Calculations on rhombohedral Hg₂Zn₄S₅Se (space group R3m, No. 160) with LDA yield a cell volume per atom of 21 A^3/atom.